Simulation summary

At the r²SCAN level, IrNiRh3 (P-1, No. 2) shows an enthalpy of formation of 0.0 eV/atom. At the r²SCAN level, Au3Pd7Zn2 (Fmmm, No. 69) shows an enthalpy of formation of -0.3 eV/atom. At the r²SCAN level, LiLa2InS5 (Cmc21) shows an enthalpy of formation of -1.9 eV/atom. At the r²SCAN+U level, Co2K2Na4O5 (P42/mnm, No. 136) shows an enthalpy of formation of -1.4 eV/atom. At the r²SCAN+rVV10 level, C20H18OS (P21, No. 4) shows an enthalpy of formation of 0.0 eV/atom. According to r²SCAN, CLa4O3 (P2/c, No. 13) has an enthalpy of formation of -2.4 eV/atom. At the r²SCAN level, GaSnZn (I4mm, No. 107) shows an enthalpy of formation of 0.2 eV/atom. At the r²SCAN+U level, cubic double perovskite MnO6Sr2W shows an enthalpy of formation of -2.8 eV/atom.